Simulation summary

[r2SCAN meta-GGA] K2ZrIrO6 [Fm-3m]: calculated band gap with spin-orbit coupling = 0.00 eV
[r2SCAN meta-GGA] Sr4Pt3Ge [Pmm2]: volume = 28 Å³/atom
[r2SCAN meta-GGA] SrReO2N [Pmma]: absorption of a small sphere in water (400 to 700 nm) = 20 μm²/μm³, absorption of a small sphere in water (700 to 1350 nm) = 19 μm²/μm³
[r2SCAN meta-GGA] Ba2AuZn2 [C2/m]: states at Fermi level with spin-orbit coupling = 0.69 per eV per atom
[r2SCAN+rVV10 shifted to the HSE06 gap] Tl2BiScTe4 [P2/m]: calculated onset above band gap = 1.28 eV, onset of direct absorption at 10 per μm = 2.18 eV, direct absorption at 589 nm = 7.7 per μm, efficiency of an ideal solar cell 0.5 μm thick by direct absorption = 4.9 %
[r2SCAN+rVV10] In3GaBi4 [P-43m]: electrons per atom (filled shells, Bi 6s) = 1.7, band centre from the Fermi level (filled shells, Bi 6s) = -10.56 eV, electrons per atom (filled shells, Bi 6p) = 3.2, band centre from the Fermi level (filled shells, Bi 6p) = -2.36 eV
[HSE06 hybrid DFT] Rb3Li2NpCl9 [P-3m1]: calculated band gap = 3.0 eV
[r2SCAN meta-GGA] BaGeF [R-3m]: plasma frequency = 0.52 eV, rms Fermi velocity = 2.82 ×10⁵ m/s, resistivity times mean free path = 683 ×10⁻¹⁶ Ω m², lowest plasma frequency = 0.20 eV, highest plasma frequency = 0.62 eV, resistivity times mean free path along best axis = 530 ×10⁻¹⁶ Ω m²
[r2SCAN+U] Ca2FeRhO6 [P-1]: mean Bader charge (Ca) = 1.62 e, mean Bader charge (Fe) = 1.93 e, mean Bader charge (Rh) = 1.80 e, mean Bader charge (O) = -1.16 e
[r2SCAN meta-GGA] Sc9Se2 [Cmc2_1]: energy of formation = -0.6 eV/atom
[r2SCAN+SOC] Na2MgTe2 [Ibam]: valence spin splitting = 0.00 meV, valence spin splitting coefficient α = 0.00 eV Å, conduction spin splitting = 0.00 meV, conduction spin splitting coefficient α = 0.00 eV Å
[r2SCAN meta-GGA] Sc6RhTe2 [P-62m]: net moment = 0.1 μB/atom
[r2SCAN meta-GGA] Ba2TiVS6 [C2/m]: other spins edge below the valence band top = 0.16 eV, other spins edge above the conduction band bottom = 0.13 eV
[r2SCAN meta-GGA] Hf4GaAlN2 [P-6m2]: shear modulus = 115 GPa, Young's modulus = 281 GPa, Poisson ratio = 0.22, density = 11.2 g/cm³, hydrostatic bulk modulus = 169 GPa, universal anisotropy index = 0.09
[r2SCAN meta-GGA] Pr3NS3 [Pnma]: hole mass (along c) = 1.1 m_e, hole mass (along b) = 2.3 m_e, hole mass (along a) = 2.6 m_e
[r2SCAN+U] In2USnBr8 [P-1]: electron density of states mass = 10 m_e, effective density of conduction states at 300 K = 8.1e+20 per cm³, distance to the next conduction band of its spin = 0.09 eV, distance to the conduction bottom of the other spin = 0.98 eV, hole mass = 2.3 m_e, hole density of states mass = 3.0 m_e
[r2SCAN+SOC] Ba2NiPtO6 [P-3m1]: valence spin splitting = 0.00 meV, valence spin splitting coefficient α = 0.00 eV Å, conduction spin splitting = 0.00 meV, conduction spin splitting coefficient α = 0.00 eV Å
[r2SCAN shifted to the HSE06 gap] PtBe5 [F-43m]: refractive index at long wavelengths = 4.33, electronic permittivity = 18.7, refractive index at 589 nm = 5.21, onset of direct absorption at 1 per μm = 1.07 eV, calculated onset above band gap = 0.75 eV, onset of direct absorption at 10 per μm = 1.56 eV
[r2SCAN meta-GGA] AlAs3O9 [Cc]: bulk over shear modulus = 1.42, longitudinal sound speed = 5.52 km/s, transverse sound speed = 3.32 km/s, mean sound speed = 3.68 km/s, Debye temperature = 465 K, minimum lattice thermal conductivity = 1.2 W/(m K)
[r2SCAN meta-GGA] monoclinic RbH2PO4 [P2_1/m]: calculated band gap = 5.9 eV
[r2SCAN meta-GGA] Hf4Ni15Ga [P4/mmm]: states at the Fermi level = 0.24 per eV per atom
[r2SCAN+SOC] C14H18CuMo4N10O13 [P-1]: orbital moments (spins along [0.90 0.42 1], Cu) = 0.021 μB, orbital moments (spins along [0.22 1 −0.63], Cu) = 0.031 μB
[r2SCAN meta-GGA] LaCu2Sn [P6_3/mmc]: states at Fermi level with spin-orbit coupling = 0.86 per eV per atom
[r2SCAN meta-GGA] Cs3AlO3 [P2_1/c]: energy of formation = -2.1 eV/atom